| crystal | symmetry | theory | E_f [eV/atom] |
|---|---|---|---|
| TlCuCdS2 | I-4m2 | r2SCAN meta-GGA | -0.42 |
| thallium barium selenide (Tl4BaSe7) | No. 127 | r2SCAN+rVV10 | -0.65 |